Task: estimate the r2SCAN result for Ru$_2$SrGe$_2$ (No. 139).
Answer: plasma frequency 2.86 eV, rms Fermi velocity 4.16 ×10⁵ m/s, resistivity times mean free path 26.7 ×10⁻¹⁶ Ω m², lowest plasma frequency 2.73 eV, highest plasma frequency 2.92 eV and resistivity times mean free path along best axis 25.7 ×10⁻¹⁶ Ω m²